First-principles data

crystal & symmetry & theory & optical reflectivity R at 450 nm [%] & optical reflectivity R at 550 nm [%] & optical reflectivity R at 633 nm [%] & optical reflectivity R at 650 nm [%] \\
\hline
NiPtTe2 & P3m1 & r²SCAN+rVV10 & 30 & 57 & 55 & 55 \\
CaCu & R-3m & r²SCAN+rVV10 & 48 & 71 & 75 & 75 \\